formula; system; method; remark; vacuum level difference between the polar faces (positive minus negative) [eV]
free-standing (011) slab of polar orthorhombic (Pca21) HfO₂ with 6 cation layers; polar axis c, bare; r2SCAN+rVV10; "not checked against measurements; it may have no barrier to the lower form; only metastable"; -1.31